| Crystal | Case | Method | Remark | Segregation energy at the most stable site, relative to an interstitial site in bulk W (negative = favorable segregation) [eV] |
|---|---|---|---|---|
| H impurity at the Sigma 3 (112) symmetric tilt boundary about [1-10] in bcc W | areal solute density 1/0.74 nm⁻² | PBEsol | the same calculation in r2SCAN missed its lab check | -0.67 |